Calculated properties

amorphous Al2O3 with 7.2 OH/nm², trimethylaluminium adsorbed on a full inhibitor layer of bis(dimethylamino)dimethylsilane (bound by SiMe2(NMe2)2 + H* → SiC4H12N* + C2H7N; 1.8 per nm²), less one molecule per cell,, in-plane cell area 1.11 nm², pressure of the gas 10 Pa
functional: transition-state theory on r2SCAN+rVV10
remark: not checked against measurements; one patch of a glass that a learned potential made; the slab has a lower form; with estimated vibrations
log10 of the fractional coverage of physisorbed or chemisorbed intact molecules in equilibrium with the gas at 250 °C, not counting reactions: 0.0

molybdenum (110) surface with an ordered (2×1) oxygen adlayer in three-fold hollows at half-monolayer coverage, tricarbonyl(2,3-dimethylbutadiene)ruthenium adsorbed, in-plane cell area 1.12 nm², pressure of the gas 10 Pa
functional: transition-state theory on rev-vdW-DF2//r2SCAN+rVV10
remark: not checked against measurements; includes a rearrangement of the surface
log10 of the fractional coverage of physisorbed or chemisorbed intact molecules in equilibrium with the gas at 250 °C, not counting reactions: 0.0